First-principles data

According to r2SCAN, an In atom (bonded to 5 O; 3.19 Å from the defect) at interstitial H (charge -1; as H on metal; nearest metals Zn at 1.6 Å, In at 1.8 Å, Ga at 2.5 Å, Zn at 3.0 Å and In at 3.2 Å) in a-InGaZnO4 (cooling rate 270 K/ps) (remark: not checked against measurements; a learned potential made the glass; usually not the lowest form at this charge; without the cell's charged background, about 0.2 eV higher per unit of positive charge; with the core hole its sign may differ) has an initial-state In 1s core-level binding energy shift relative to the In average in the defect-free film of -0.13 eV and a defect-induced initial-state shift in the In 1s binding energy of the same atom of -0.16 eV.